First-principles data

Within r²SCAN, In2AlGa3P6 [P1] is found to have a static relative permittivity of 11.6. Within GGA-PBEsol, CuHg2BS4 [I-4] is found to have a computed lowest direct band-gap energy E_dir of 0.266 eV. Within LDA, In4AsPSb2 [I-4] is found to have a computed band-gap energy of 0.00 eV. Within HSE, BaAlZn2 [Fm-3m] (remark: doubtful: it includes the strain energy of another functional's geometry) is found to have an E_f of -0.05 eV/atom. Ag2SrI4 [C2/m] was studied in MS1, where its electron band mass equals 0.32 m₀. Within HSE06+D3, TaNbO2I4 [Cm] is found to have a computed band-gap energy of 1.65 eV. Within PET-OMat-S (machine-learned potential), WC-type NbN [P-6m2] (-1% uniaxial strain along [11-20]) (remark: without LO-TO splitting) is found to have a highest optical phonon frequency at Γ of 536 cm⁻¹. Within PET-OMat-S (machine-learned potential), yttrium oxyselenide (Y2O2Se) [P-3m1] ((0001) biaxial strain, ε = +3.6%) is found to have an atomic volume of 18.3 Å^3/atom. Within SCAN, YZrNb2Ge2 [P4mm] is found to have an atomic volume of 19.9 Å^3/atom. Within SevenNet-l3i5 (machine-learned potential), LuNbS4 [C2/c] is found to have a min. optical phonon freq. at Γ (imag. as negative) of 61.04 cm⁻¹. Rb2NaInF6 [I4/m] (+2.4% biaxial strain in the (110) plane) was studied in r²SCAN (remark: doubtful), where its static relative permittivity equals 8.6. Na2Mg2AsSb [P4mm] was studied in PET-OMat-S (machine-learned potential), where its elastic stiffness coefficient c44 equals 14.51 GPa, its Poisson's ratio (Voigt–Reuss–Hill average) equals 0.257, its isotropic aggregate VP equals 4.089 km/s, its transverse acoustic velocity vT in polycrystalline form equals 2.337 km/s and its ΘD (elastic) equals 262.1 K. Rh2PdAl3 [P4/mmm] was studied in rMS-RPBEl (remark: doubtful: it includes the strain energy of another functional's geometry), where its E_f equals -1.08 eV/atom. Ba2InO3Br [P4/nmm] was studied in GGA-PBEsol, where its E_f equals -2.32 eV/atom. Y2In2S [R-3m] was studied in HSE, where its DOS within ~0.2 eV of EF equals 0.479 states/eV per atom. Within GGA-PBEsol, SrCaMgAsSb [Cmc21] is found to have an atomic volume of 28.7 Å^3/atom. Within HSE12s, Zr6Al3CN2 [C2/m] is found to have an atomic volume of 16.5 Å^3/atom. SnIn2Se4 [R-3m] was studied in SCAN+rVV10, where its E_f equals -0.52 eV/atom. Ga2AlBAs4 [I-42m] was studied in r2SCAN+SOC (remark: doubtful: it includes the strain energy of another functional's geometry), where its E_f equals -0.33 eV/atom. dititanium carbide (Ti2C) [P42/mnm] was studied in GGA-PBEsol, where its atomic volume equals 12.9 Å^3/atom. wurtzite AlN [P63mc] (-1.5% biaxial strain in the (11-20) plane) was studied in r²SCAN, where its min. optical phonon freq. at Γ (imag. as negative) equals 249.3 cm⁻¹, its κl,avg (300 K) equals 364.8 W/m-K, its phonon thermal conductivity κph in the plane normal to c at 300 K equals 375.8 W/m-K, its c-axis lattice thermal conductivity at 300 K equals 342.9 W/m-K and its average lattice thermal conductivity of the isotopically pure crystal at 300 K equals 365.3 W/m-K. In experiments on AlN (P63mc), the thermal conductivity is 2.5 W/(cm K), or 250 W/(m K) (single crystal, 300 K, grown by sublimation). In experiments on unstrained AlN (P63mc), the thermal conductivity is 260 W/(m K) (substrate ceramic) and the thermal conductivity is 180 W/(m K) (substrate ceramic). Within GGA-PBEsol, rhombohedral BiAlO3 (applied [1-100]–[11-20] shear of +4.5%) is found to have a strain energy of 6.467 meV atom⁻¹ and a shear stress of 4.182 GPa. InGeS3 [C2/m] was studied in r2SCAN+D3(BJ), where its shortest bond length from S to its first coordination sphere equals 2.223 Å and its longest S bond length in the first coordination shell equals 2.267 Å. Nb3CuAu2Zn6 [Cmmm] (-1.2% uniaxial strain along [010]) was studied in GGA-PBEsol, where its min. optical phonon freq. at Γ (imag. as negative) equals 48.74 cm⁻¹. Within HSEsol+SOC, In3AlSb2As2 [C2] is found to have an atomic volume of 29.2 Å^3/atom. Within HSE, La2Zn2AlGa [Cm] is found to have a DOS within ~0.4 eV of EF of 0.425 states/eV per atom, a Hill shear modulus of 43.97 GPa, an isotropic Young's modulus in the Voigt–Reuss–Hill (VRH) scheme of 104.9 GPa, a highest Γ-point phonon frequency of the simulation cell of 265.6 cm⁻¹, a Poisson's ratio (Voigt–Reuss–Hill average) of 0.193 and an isotropic aggregate VP of 4.362 km/s. ScHfNi [P4/nmm] was studied in r²SCAN, where its DOS within ~0.2 eV of EF equals 0.846 states/eV per atom, its free-carrier plasma energy averaged over all directions equals 3.237 eV, its in-plane Drude plasma frequency equals 3.273 eV, its ωp ∥ c equals 3.164 eV, its ρ × λ (directional average) equals 14.60 10⁻¹⁶ Ω m² and its in-plane ρ0 × λ (⊥ c) equals 14.80 10⁻¹⁶ Ω m². Within LDA, CaMgZn2In [I-4m2] (remark: doubtful: it relaxed to a cell whose proportions differ from the given one's by over 8%) is found to have a computed band-gap energy of 0.00 eV. Sn4C5 [I4/m] was studied in r²SCAN, where its crystallographic density Dx equals 6.844 g/cc, its average nearest-neighbour interatomic distance equals 2.255 Å, its a equals 7.424 Å, its lattice parameter c equals 4.710 Å and its average distance from the Sn site to its 6 nearest neighbors equals 2.328 Å. Al3Y2GaN6 [P-6m2] was studied in r²SCAN, where its E_f equals -1.08 eV/atom. Ga2NSb [Pmc21] (-2.4% uniaxial strain along [100]) was studied in LDA, where its computed band-gap energy equals 0.00 eV. Within HISS, YIr2Zn [R3m] (lattice parameters set to YCo2Zn values) (remark: doubtful: it relaxed to a cell whose proportions differ from the given one's by over 8%) is found to have a computed band-gap energy of 0.00 eV.